Calculated properties

ordered Hf0.5Zr0.5O2 (Cmmm), K_i defect by DFT-r2SCAN (remark: this charge state isn't settled) → Bader charge of the K atom in charge state -2 0.66 e, Bader charge of the K atom in charge state -3 0.60 e